Computed values

When PbZrN2 (R-3m) is calculated with PET-OMAD-S (machine-learned potential), the G_Hill is 81.89 GPa, the Young's modulus (Voigt–Reuss–Hill average) is 208.1 GPa, the c11 is 296.6 GPa, the c12 is 89.57 GPa, the c13 is 83.83 GPa and the c33 is 257.9 GPa.